Calculated properties

compound	symmetry	theory	result
Au₂Ba₅OPd	#36	r2SCAN meta-GGA	DOS at E_F with SOC 0.43 per eV per atom
MnI₂·2H₂O	#12	HSE06 hybrid DFT	computed bandgap 4.26 eV
Ni₅Sb	#65	r2SCAN meta-GGA	net spin moment 0.25 μ_B/atom
Ca₃Hf₂N₆Nb	#12	r2SCAN meta-GGA	bandwidth of hyperbolic dispersion 0.00 eV; absorptive part ε_2 of the interband dielectric function averaged from 800 to 2500 nm 0.83
Cl₂H₆MgN₂	#74	HSE06 hybrid DFT	computed minimum direct band gap 6.41 eV; computed band gap with SOC 6.40 eV
CrMgO₅P	#15	r2SCAN+U	ΔE to next VB (same spin) 0.00 eV
As₂Mn₃O₈	#14	r2SCAN+U	volume magnetization μ_0M 0.34 T
Nb₅Pt₄Ru	#123	r2SCAN meta-GGA	Re ε_r at 633 nm wavelength -6.4; Im(ε) at 633 nm 34